Formula	Space group	System	Functional	Remark	Eb(solute–vacancy), with Eb > 0 for attraction [eV]
Ti2CN	I41/amd	Al migration by the vacancy mechanism, an ordered alloy, on Ti's site, paired with a vacancy of Ti	optB86b-vdW on r²SCAN geometries	not checked against measurements	0.03